First-principles data

We ran r2SCAN+D3(BJ) on a two-dimensional (2D) nanosheet of Sb2Se2Te in R-3m, No. 166 (1-layer-thick film) and found that its ionization potential is 5.59 eV.
As measured, PbTe (Fm-3m) has an ionisation energy of 5 eV (photoemission threshold). When the (001) face of altaite (lead telluride) (d_slab = 9.8 Å) is calculated with RPBE, the ionization potential is 4.49 eV.
We ran HSE06@PBE on the (0001) yttrium oxide surface in R-3c, No. 167 (d_slab = 14.9 Å) and found that its ionization potential is 4.68 eV.
When the (100) HInO2 surface in Pmn2_1, No. 31 (d_slab = 4.9 Å) is calculated with HSE06@PBE, the ionization potential is 7.44 eV.
We ran optB88-vdW on the (11-20) AlGa4As5 surface in R3m, No. 160 (d_slab = 8.1 Å) and found that its ionization potential is 5.05 eV.
When a two-dimensional (2D) nanosheet of Janus SnSSe (2 layers thick) is calculated with DFT (r2SCAN) (remark: doubtful), the ionization potential is 6.64 eV.
Measurements on SnS2 (P-3m1) find an ionisation energy of 6.44 eV (single crystal, 300 K, slight surface contamination, possible band bending, XPS). When a two-dimensional (2D) nanosheet of 2H-tin disulfide in P-3m1, No. 164 (2 layers thick) is calculated with optB88-vdW, the ionization potential is 6.88 eV.
When a two-dimensional (2D) nanosheet of boron nitride in P-6m2, No. 187 (3 layers thick) is calculated with HSE06@PBE, the ionization potential is 6.60 eV.
When the (11-20) Al5AsSb4 surface in R3m, No. 160 (d_slab = 4.3 Å) is calculated with DFT-PBEsol, the ionization potential is 5.25 eV.
When the (11-20) zinc silicon nitride surface in P3m1, No. 156 (d_slab = 4.6 Å) is calculated with RPBE, the ionization potential is 5.34 eV.
When the (11-20) Hg2Cd3S3Se2 surface in R3m, No. 160 (d_slab = 6.4 Å) is calculated with PBE+D3(BJ), the ionization potential is 5.51 eV.
When a sheet of PtNiO4 in C2/m (2 layers) is calculated with PBE+D3(BJ), the ionization potential is 7.28 eV.
We ran DFT-PBEsol on a sheet of Al3In2GaTe2Se4 (remark: doubtful) and found that its ionization potential is 5.83 eV.
We ran DFT (LDA) on a two-dimensional (2D) nanosheet of SnGe2S3Se3 in P31m, No. 157 (1-layer-thick film) (remark: doubtful) and found that its ionization potential is 5.95 eV.
Measurements on BiSI (Pnma) find an ionisation energy of 6.1 eV (approximate, BiOI contamination on sample surface). When the (010) surface of demicheleite-(I) (BiSI) in Pnma (4.2 Å film) is calculated with BLYP, the ionization potential is 5.90 eV.
We ran hybrid DFT (HSE06) on a (001) thin film of potassium iodide (roughly 10 angstroms thick) and found that its ionization potential is 6.41 eV.